DFT results

[r²SCAN ΔSCF on r²SCAN+rVV10 geometries] hydroxylated (1̄11) surface of monoclinic HfO₂ (2.3 terminal OH/nm², 2.3 bridging OH/nm², 2.3 H₂O/nm²), Hf atom (bonded to 4 N, and to O of the surface) of intact adsorbed Hf(NMe2)4, coverage 0.76 per nm² (remark: its lab check passed, but had no case like this; its calibration, in a metal, may not carry over; at best metastable, as a reacted form is lower; a bond of the surface opens; less sure for a transition metal in a compound): Hf 4f7/2 core-level binding energy (CLBE, from the surface's pre-adsorption vacuum level, aligned to one measured peak) = 20.20 eV